When ordered Au$_2$Se$_{0.5}$S$_{0.5}$ (space group #99) is calculated with r2SCAN+D4, the formation energy is 0.0 eV per atom.

We ran r2SCAN+U on FeGe$_2$O$_7$Sc (space group #5) and found that its formation energy is -2.3 eV per atom.

We ran HSEsol on caesium silver antimony bromide double perovskite and found that its formation energy is -1.2 eV per atom.

When AlSe$_3$Si (space group #148) is calculated with r2SCAN+rVV10, the density is 4.29 g/cm³, the energy above competing phases is -3 meV/atom and the cohesive energy is 4.06 eV/atom.

We ran GGA-PBE on K$_3$CuGe$_4$ (potassium copper germanide) (space group #115) and found that its net magnetic moment is 0.0 μB per atom.

We ran r2SCAN+rVV10 on sodium tetrafluoroferrate(III) (NaFeF$_4$) (space group #5) and found that its formation energy is -2.7 eV per atom.

We ran DD-r2SCANH with spin-orbit coupling on Cl$_3$CsGeSr$_3$ (space group #221) and found that its computed band gap is 0.8 eV.

We ran r2SCAN meta-GGA on BaCuCrS3 (space group Cmcm) and found that its density is 4.82 g/cm³, its energy above competing phases is 17 meV/atom and its cohesive energy is 4.36 eV/atom.

We ran r2SCAN+rVV10 on Cs$_2$NaNiO$_4$ (cesium sodium nickel oxide) (space group #11) and found that its density is 4.57 g/cm³, its energy above competing phases is 76 meV/atom and its cohesive energy is 3.64 eV/atom.

We ran r2SCAN meta-GGA on ScBN2 (space group I-42d) and found that its computed least direct gap is 1.54 eV.

When Y$_4$MgS$_7$ (yttrium magnesium sulfide) (space group #8) is calculated with r2SCAN meta-GGA, the density is 3.78 g/cm³, the energy above competing phases is 24 meV/atom and the cohesive energy is 5.50 eV/atom.

When BaAg$_2$SnSe$_4$ (barium silver tin selenide) (space group #121) is calculated with r2SCAN meta-GGA, the net magnetic moment is 0.0 μB per atom.